First-principles data

Within RPBE//r²SCAN+rVV10, the reaction BuSH → C4H9S* + H* (by C-H scission; BuSH = butanethiol) on Pt(111) (clean surface) (1.07 nm² cell) (remark: not checked against measurements; its electronic state is in doubt) is found to have an E(adsorbed products) − E(separated reactants), with the surface annealed of 0.07 eV.

Within ωB97M-V//ωB97X-D3(BJ), the gas-phase dissociative ionization e⁻ + Ge(OH)(Me-amd) → Ge(Me-amd) + OH⁺ + 2 e⁻ (Me-amd: N,N'-dimethylacetamidinato) (remark: not checked against measurements) is found to have a thermodynamic threshold energy at 0 K of 17.13 eV.

Within binary-encounter-Bethe (BEB) theory on Hartree-Fock orbitals with an ωB97M-V threshold, gaseous InH2(SiMe3) (name: dihydrido(trimethylsilyl)indium) (remark: not checked against measurements) is found to have an electron-impact ionization rate constant (Maxwellian EEDF, T_e = 2 eV) of 6e-16 m³/s, an electron-impact ionization rate constant (Maxwellian EEDF, T_e = 3 eV) of 4.2e-15 m³/s, an electron-impact ionization rate constant (Maxwellian EEDF, T_e = 5 eV) of 2.5e-14 m³/s and an electron-impact ionization rate constant (Maxwellian EEDF, T_e = 10 eV) of 1.2e-13 m³/s.

An In atom (bonded to 5 O; to 6 O without the defect; 2.79 Å from the defect) at an O vacancy holding one H (charge +1; as H on metal; the missing O was bonded to 2 In, 1 Ga and 1 Zn; nearest metals In at 2.0 Å, Zn at 2.2 Å, In at 2.8 Å, Ga at 3.3 Å and Ga at 3.5 Å) in melt-quenched amorphous InGaZnO₄ (quench rate 270 K/ps) was studied in r²SCAN (remark: such values missed their lab check, which had only other elements; a learned potential made the glass; includes a lasting rearrangement of the glass), where its ¹¹⁵In quadrupole coupling C_Q (eQV_zz/h) equals -122 MHz and its quadrupole asymmetry parameter η equals 0.86.

Within r²SCAN, Pd solute at the Σ9(114)[11̄0] STGB in bcc Mo (one solute atom per 0.84 nm²) (remark: only its sign was checked against measurements) is found to have a Rice-Wang change in cleavage work per impurity atom (negative when embrittling), impurity at its minimum-energy site on either cleaved surface of -0.88 eV and a work of separation with solute minus that without, per area (solute at the most stable site of either fracture surface) of -0.17 J/m2.

the reaction Ir(MeCp)* + O* → Ir(cyclo[C(CH2)CHCHCHCH])* + OH* on Ir(211) was studied in rev-vdW-DF2 (remark: this method puts whole depositions too far uphill), where its ΔE_rxn (species adsorbed separately) equals -0.68 eV.

an isolated Ar⁰–Hf⁰ atom pair (lowest electronic state found, relative to the separate atoms) was studied in scalar-relativistic PBE0 (remark: not checked against measurements; lacks spin-orbit coupling, which matters here), where its pair interaction energy at an interatomic distance of 2.8 Å equals 0.324 eV, its pair interaction energy at an interatomic distance of 3 Å equals 0.224 eV, its pair interaction energy at an interatomic distance of 3.25 Å equals 0.126 eV and its pair interaction energy at an interatomic distance of 3.5 Å equals 0.063 eV.

An O atom (of a hydroxyl; neighbours Ga at 1.86 Å (which has 4 O), Zn at 2.02 Å (5 O); H at 0.969 Å; 0.97 Å from the defect) at interstitial H (charge +1; as a hydroxyl; nearest metals Ga at 2.3 Å, Zn at 2.5 Å, Ga at 2.5 Å, Ga at 2.5 Å and Zn at 2.8 Å) in amorphous In-Ga-Zn-O (In:Ga:Zn = 1:4:1) was studied in r²SCAN (remark: not checked against measurements; a learned potential made the glass; without the cell's charged background, about 0.2 eV higher per unit of positive charge; with the core hole its sign may differ), where its initial-state chemical shift of the O 1s binding energy from its mean in the defect-free film equals 0.71 eV and its O 1s binding energy shift in the initial-state approximation, relative to the same atom without the defect equals 1.34 eV.

Within r²SCAN+rVV10, a free-standing (001) film of 4 cation layers cut from polar orthorhombic (Pca21) HfO2 (polar axis c, with 1 × (F⁻ added on the positive face and O replaced by F on the negative face) per 26 Å² cell) (remark: not checked against measurements) is found to have an interlayer relaxation between cation layers 1 and 2 relative to the bulk (numbered from the positive polar surface) of -5.6 %, an interlayer relaxation between cation layers 2 and 3 relative to the bulk (numbered from the positive polar surface) of -0.1 % and an interlayer relaxation between cation layers 3 and 4 relative to the bulk (numbered from the positive polar surface) of -1.5 %.

Within r²SCAN+rVV10//rev-vdW-DF2, the reaction SiI3CH3* → SiI2CH3* + I* on Si-terminated hexagonal MoSi2(10-11) (remark: the same calculation in rev-vdW-DF2 missed its lab check; the surface itself rearranges) is found to have an energy barrier for the surface reaction from the adsorbed initial state of 0.34 eV and an E_a,app (from the gas-phase reactant) of -0.38 eV.

the θ-CuAl₂ (5̄ 3̄ 4)/(3̄ 2 1) asymmetric 31° grain boundary doped with interstitial oxygen (site ranked 12 of 88 from the most stable by a learned potential, 0.91 solute atoms per nm²) was studied in r²SCAN, where its minimum O-Al internuclear distance equals 1.88 Å and its atomic volume of the O solute (Voronoi) equals 10.5 Å^3.

Within DD-PBE0 on HSE06 geometries, Cl on a lattice site in cubic diamond (C) (charge -1, spin 1, about C2v symmetry, nucleus: C with 4 C at 1.53 to 1.55 Å, 2.33 Å from the atom with the most spin, mean of 2 alike) is found to have an isotropic ¹³C hyperfine coupling constant of 9.31 MHz, a dipolar ¹³C hyperfine coupling constant T (A∥ = a_iso + 2T) of 0.80 MHz and an integrated spin magnetization in the atom's Voronoi volume of 0.017 electrons.

The reaction O-H* + O-GaMe2* → (O)2GaMe* + CH4 (later ligand exchange; following O-H* + GaMe3 → O-GaMe2* + CH4; the grafted Ga is bonded to one O and one OH of the surface) on hydroxylated In₂O₃ (bixbyite) (111), 3.4 bridging OH/nm^2 (1.78 nm² cell) was studied in r²SCAN+rVV10 (remark: this method missed its lab check on barriers; a lower path may exist; may be largely strain), where its ΔE‡ equals 1.50 eV and its activation energy of the reverse reaction starting from the adsorbed products equals 0.59 eV.

Randomly distributed substitutional Lu on Al sites in Al₃Lu (space group Pm3̄m) (5.8 per 100 lattice sites, or 8% of the Al sites) was studied in PBEsol, where its smallest nearest-neighbour separation between lutetium atoms equals 2.94 Å, its smallest separation between any lutetium atom and its nearest aluminum neighbour equals 2.81 Å and its smallest nearest-neighbour separation between aluminum atoms equals 2.67 Å.

Within r²SCAN-D4//ωB97X-D3(BJ), the gas-phase dissociative ionization e⁻ + Hf(SiMe3)(OMe)3 → Hf(SiMe3)(OMe)2⁺ + OCH3 + 2 e⁻ (remark: not checked against measurements) is found to have a thermodynamic threshold energy at 0 K of 10.90 eV.

the aqueous cleavage of the B-N bond of B(OH)2-NHBH2 (a cluster model of boron nitride) by acid hydrolysis with H3O⁺ (3 further explicit waters, etchant at 1 mol/L, associative path) was studied in PBE0-D3(BJ)/SMD//B3LYP-D4 (remark: this method missed its lab check; probably too high, as the hydronium must stay beside the bond), where its overall free-energy barrier ΔG‡ (25 °C, largest climb from the reactants or any earlier minimum) equals 98.8 kJ/mol and its per-bond log10 TST rate (rate in s⁻¹) for 1 M etchant at T = 25 °C equals -4.5.

a single H substituting for one O in amorphous Ga–Zn oxide of composition Ga:Zn = 5:1 (charge +1, with H bonded to Ga at 1.60 Å, Ga at 1.77 Å, and 2.39 Å from the nearest O) was studied in r²SCAN (remark: a learned potential made the glass; this method's wavenumbers just missed their lab check), where its highest harmonic wavenumber of H equals 1955 cm-1 and its H Bader charge equals -0.46 e.

Within RPBE//rev-vdW-DF2, the reaction Co(Cp)* + H* → Co* + CpH* on Co(0001) (remark: this method puts whole depositions too far uphill) is found to have a ΔE_rxn (species adsorbed separately) of 1.20 eV.

A N-on-O antisite defect in sinoite (Si₂N₂O) (charge +1, spin 1, about Cs symmetry, nucleus: N with 3 Si at 1.69 to 1.74 Å, 2.73 Å from the atom with the most spin, mean of 2 alike) was studied in r²SCAN on HSE06 geometries (remark: HSE06, which gave the structure, may spread the hole too far), where its ¹⁴N quadrupole coupling constant e²qQ/h equals -1.48 MHz and its integrated spin magnetization in the atom's Voronoi volume equals 0.100 electrons.

Within PBE0-D3(BJ), the gas-phase reaction SeH(tBu) → SeH2 + Me2C=CH2 is found to have a modulus of the imaginary harmonic frequency of the transition structure of 742 cm-1, a transition-state C-H bond length (bond being broken) of 1.215 Å, a transition-state Se-C bond length (bond being broken) of 2.947 Å and a length of the incipient Se-H bond at the first-order saddle point of 1.912 Å.

Within r²SCAN-D4//ωB97X-D3(BJ), TaBr₂⁺ formation from gas-phase TaOBr₂ (e⁻ + TaOBr₂ → TaBr₂⁺ + O + 2e⁻) (remark: not checked against measurements) is found to have a thermodynamic threshold energy at 0 K of 15.77 eV.

Within r²SCAN+rVV10, the reaction O-H* + SiMe3(NHSiMe3) → O-SiMe3* + SiMe3(NH2) (first ligand exchange) on amorphous SiO₂ with 4.1 OH groups per square nanometer (1.45 nm² cell) (remark: this method missed its lab check on barriers; one patch of a glass that a learned potential made) is found to have a barrier height with respect to an intermediate of 0.60 eV, a ΔE_TS with reactants at infinite separation as reference of -0.60 eV, an activation energy of the reverse reaction starting from the adsorbed products of 0.87 eV and a maximum uphill energy along the full pathway through desorption, from any state to any later one of 0.66 eV.

Within rev-vdW-DF2//r²SCAN+rVV10, the etch step *RhCl + *Cl → RhCl2(g) (the Rh is an adatom, and takes Cl from the terrace) on Rh(111) with its terrace covered by 6.0 Cl per nm² (0.99 nm² cell) (remark: not checked against measurements; its electronic state is in doubt; other bonds change too; r2SCAN+rVV10's magnetism here may be an artefact; the open-shell product is less sure) is found to have an E_des of the gaseous product of 3.16 eV and an energy to desorb the gaseous product from its lowest-energy adsorbed form found of 3.95 eV.

An O atom (bonded to 2 In and 1 Ga; 3.05 Å from the defect) at an O vacancy holding two H (charge 0; as two H on metals; the missing O was bonded to 2 In and 1 Ga; nearest metals Ga at 1.8 Å, In at 2.1 Å, In at 2.4 Å, Ga at 3.4 Å and Zn at 3.5 Å) in amorphous In-Ga-Zn-O (In:Ga:Zn = 3:1:2) was studied in r²SCAN (remark: not checked against measurements; a learned potential made the glass; with the core hole its sign may differ), where its initial-state chemical shift of the O 1s binding energy from its mean in the defect-free film equals -0.28 eV and its O 1s binding energy shift in the initial-state approximation, relative to the same atom without the defect equals 0.17 eV.